Within DD-r2SCAN, a pair made of a zinc dopant on a gallium site and a titanium dopant on a gallium site (Zn_Ga–Ti_Ga) in monoclinic gallium oxide (ground-state configuration in each charge state) (remark: the supercell may bias an open shell's anisotropy; not checked against measurements) is found to have a linear strain dependence of the formation energy under in-plane biaxial tension on (001), defect charge +1, Fermi level pinned at the valence band edge of -105 meV/% and a rate of change of formation energy with axial tensile strain, stress applied along [100] only, charge +1, electron chemical potential at the valence band maximum of -49 meV/%. Within HSE06, a pair made of a fluorine dopant on an oxygen site and a carbon dopant on an oxygen site (F_O–C_O) in ferroelectric orthorhombic hafnium oxide (charge +2, spin 1/2, on the O site with 3 Hf at a mean 2.10 Å and the O site with 3 Hf at a mean 2.10 Å, about C1 symmetry, nucleus: O with 4 Hf at 2.12 to 2.23 Å, 4.61 Å from the atom with the most spin) (remark: the electron may be partly the host's own) is found to have a ¹⁷O HFC principal value A_ii (lowest in magnitude) of -5.65 MHz, a ¹⁷O principal hyperfine coupling constant (middle by magnitude) of -5.70 MHz, a ¹⁷O A-tensor eigenvalue of largest magnitude of -9.96 MHz and a core-polarization contribution to the ¹⁷O isotropic hyperfine coupling constant of 1.03 MHz. Within LDA, a cell of 16 BaO formula units in the NaCl structure with 2 Ca substituting for Ba (single quasirandom atomic arrangement, relaxed to σ_ij = 0) (remark: not checked against measurements) is found to have an energy of mixing from 0.875 NaCl-type BaO + 0.125 NaCl-type CaO of 84.4 meV per formula unit. The removal of one surface atom as SiCl(g) on Si(111), with one OH on each top Si atom, after replacing 0.9 OH per nm² by Cl (1.15 nm² cell) was studied in RPBE//r2SCAN+rVV10 (remark: not checked against measurements; an upper bound), where its lowest removal energy found among the sites, with any ligands supplied by the surface equals 5.04 eV. an Rh atom dissolved interstitially in amorphous MgAl2O4 (in charge state +2, E_F = (E_VBM + E_CBM)/2, averaged over the most favourable site per cell) was studied in HSE06 on r2SCAN geometries (remark: not checked against measurements; a learned potential made the glass), where its E_sol (ref. free Rh atom) equals -1.73 eV. The removal of one surface atom as GeCl4(g) on initially clean rutile GeO2(110) with 3.7 adsorbed HCl molecules per nm² (lateral cell area of 1.07 nm²) was studied in rev-vdW-DF2//r2SCAN+rVV10 (remark: not checked against measurements; an upper bound; sensitive to the slab's thickness), where its lowest removal energy found among the sites, with any ligands supplied by the surface equals 4.16 eV. Within rev-vdW-DF2, the surface reaction TiBr4* → TiBr3* + Br* on aluminum-terminated Al3Ti(110) precovered with 5.7 C2H5/nm² (simulation cell of 1.4 nm² in the surface plane) (remark: this method missed its lab check on clean surfaces' barriers; the barrier may be too high, as the path starts above the reactants' lowest state; the program warned about an electronic state; the layer rearranges into a higher form than its reference, and a lower one may exist; only an estimate, as no saddle converged; it binds differently on the clean surface; the clean surface's value is doubtful) is found to have a TS energy shift, covered minus clean surface, gas-referenced of 2.84 eV. adsorbed Si on PF3-precovered (2.9 nm⁻²) Ni-terminated δ-Ni2Si(100) (cell axes ordered b < a < c) (simulation cell of 1.05 nm² in the surface plane) was studied in rev-vdW-DF2, where its d(Si_ads–Ni_surf), shortest equals 2.34 Å and its shortest Si_ads–Si_surf distance equals 2.60 Å. Within r²SCAN, a Ga atom (bonded to 4 O; 3.11 Å from the defect) at interstitial H (charge -1; as H on metal; nearest metals Ga at 1.6 Å, In at 2.1 Å, Ga at 3.0 Å, Ga at 3.1 Å and Ga at 3.4 Å) in amorphous In-Ga oxide (In:Ga = 2:1) (remark: such values missed their lab check; a learned potential made the glass; usually not the lowest form at this charge) is found to have a quadrupole interaction constant C_Q of the ⁷¹Ga nucleus of -16.6 MHz and a quadrupolar asymmetry of 0.49. Within PBEsol, a 4-atom Nb cluster on bare RuAl(110) (lowest heaped or upright form) is found to have a shortest intracluster Nb–Nb distance of 2.46 Å, a minimum distance to surface Ru atoms of 2.45 Å, a Bader charge transfer from the cluster to the support (positive when the cluster loses electrons) of 0.83 e, a cluster net spin magnetic moment from Hirshfeld analysis of 0.0 Bohr magnetons and an adhesion energy relative to the free cluster frozen in its supported geometry (positive = bound) of 11.87 eV. Within HSE06 on r2SCAN geometries, an In atom (bonded to 5 O; 3.35 Å from the defect) at interstitial H (charge -1; as H on metal; nearest metals Zn at 1.7 Å, Ga at 1.7 Å, Zn at 2.6 Å, Ga at 3.2 Å and In at 3.3 Å) in amorphous multicomponent oxide with In, Ga and Zn cations in a mole ratio of 1:1:2 (remark: such values missed their lab check, which had only other elements; a learned potential made the glass; usually not the lowest form at this charge; includes a lasting rearrangement of the glass) is found to have a C_Q(¹¹⁵In) of 224 MHz. Within PBEsol ΔSCF on r2SCAN+rVV10 geometries, a Cl atom (in Cl3Hf; bonded to Hf; Cl-Hf 2.37 Å) of the adsorbed product of the step HfCl4 → HfCl3* + Cl* on bare alpha-quartz SiO2 (0001) with a siloxane (Si–O–Si) bridged termination (at a coverage of 0.70/nm²) (remark: its lab check passed, but had no case like this; the product may have lower forms) is found to have a Cl 2p3/2 core ionization energy (relative to the vacuum level of the surface with no adsorbate, calibrated using one experimental peak) of 204.17 eV. an MFM capacitor at V = 0 (film: Pca21 Hf0.5Zr0.5O2 (001), both electrodes: IrO2 (100) with O termination) (8 cation planes thick, ordered alloy, rutile IrO2 strained to fit the film, abrupt single-domain model, polarization counted from cubic fluorite, with 1 O added for each outermost cation at its top interface, polarized toward the top interface) was studied in PBEsol on r2SCAN+rVV10 geometries (remark: not checked against measurements; the reference film became distorted at an interface; includes any change in the interface's reconstruction), where its uncorrected oxygen incorporation energy at the stoichiometric interface with respect to O2 at 0 K equals -0.33 eV per O added. Within r²SCAN, a pair made of an interstitial hydrogen atom and sulfur on a lattice site (H_i–S_C) in diamond (carbon) (ground-state configuration in each charge state) is found to have a defect relaxation volume for q = 0 of 10.7 Å³, a (dE_f/dε_∥)_min over orientations, (001) biaxial strain, tension positive, q = 0 of -632 meV/%, a maximum dE_f/dε over defect orientations for biaxial tensile strain in the (001) plane, charge state 0 of -493 meV/%, a minimum ∂E_form/∂ε over orientations, uniaxial tension along [110] with lateral relaxation, charge state 0 of -465 meV/% and a rate of change of the formation energy with uniaxial-stress tensile strain along [110], q = 0, highest value over orientations of -159 meV/%. Be on Al's site next to a vacancy of Al in wurtzite AlN in P63mc (in its lowest form at each charge) was studied in HSE06 (remark: the spin is unsure; the pair may not be bound; not checked against measurements), where its ΔE^f (q = -2, E_F = E_v, hydrostatic, ΔV/V_0 = -1.5%) equals 12 meV, its ΔE^f (q = -2, E_F = E_v, hydrostatic, ΔV/V_0 = +1.5%) equals -32 meV, its strain-induced shift in formation energy under -2% in-plane biaxial strain on (001), q = -2, E_F = E_VBM equals 330 meV, its strain-induced shift in formation energy under +2% in-plane biaxial strain on (001), q = -2, E_F = E_VBM equals -533 meV, its change in defect formation energy at -1% strain under uniaxial stress along [100] for charge state -2, most favorable orientation, Fermi level at the VBM equals 67 meV and its change in defect formation energy at +1% strain under uniaxial stress along [100] for charge state -2, most favorable orientation, Fermi level at the VBM equals -108 meV. Silicon on the indium sublattice at the In core of an undissociated 60° perfect dislocation in indium phosphide in F-43m (Burgers vector 1/2⟨110⟩, line along ⟨110⟩, glide plane (111), core structure: glide set, with a 5/7 ring and a single period, one defect per 16.7 Å of line) was studied in HSE06 on r2SCAN geometries (remark: not checked against measurements), where its ground-state charge of the core-segregated defect with E_F at the middle of the band gap equals 1 e and its most stable charge state in the bulk with the Fermi level at mid-gap equals 1 e.